Computed values

| Crystal | System | Functional | Remark | C_Q(⁷¹Ga) [MHz] |
|---|---|---|---|---|
| amorphous InGaZnO4 (a-InGaZnO4) | Ga atom (bonded to 5 O; 3.91 Å from the defect) at an O vacancy holding one H (charge +1; as H on metal; the missing O was bonded to 3 In and 1 Zn; nearest metals Zn at 1.8 Å, In at 2.2 Å, In at 2.3 Å, In at 2.5 Å and Zn at 3.0 Å) | HSE06 on r²SCAN geometries | such values missed their lab check; a learned potential made the glass | 11.2 |